First-principles data

Within rev-vdW-DF2//r²SCAN+rVV10, the reaction O-SiHCl2* + NH3 → O-SiHCl(NH2)* + HCl (co-reactant's ligand exchange; following O-H* + SiHCl3 → O-SiHCl2* + HCl; the grafted Si is bonded to one O of the surface) on OH-terminated α-cristobalite SiO₂(101), 4.9 single SiOH/nm² (1.63 nm² surface cell) (remark: not checked against measurements) is found to have an adsorption energy prior to reaction, negative for binding of -0.64 eV, a reaction energy from separated reactants to separated products of 0.17 eV, an energy of the separated products relative to the separated reactants, at the best site found of 0.03 eV, a reaction energy excluding product desorption (separated reactants to adsorbed products) of -0.33 eV and a ΔE_des of the gaseous product of 0.50 eV.
Within RPBE//r²SCAN+rVV10, the reaction BCl3(g) + H* → BCl2* + HCl(g) (exchange with a surface group; the two bonds swap partners) at a surface Si atom on Si(111) with hydrogen termination (1.15 nm² supercell) (remark: not checked against measurements) is found to have an adsorption energy prior to reaction (negative values indicate binding) of 0.10 eV, a reaction energy from separated reactants to separated products of 0.93 eV, an energy change on going from infinitely separated reactants to surface-bound products, before any desorb of 1.00 eV and an energy required to desorb the gaseous product of -0.06 eV.